Ni2Co(PO4)2 (P21/c) / r²SCAN+U / theoretical energy gap: 3.70 eV
Li3MoO4 (P-1) / DD-RSH-CAM with spin-orbit coupling / theoretical energy gap: 2.85 eV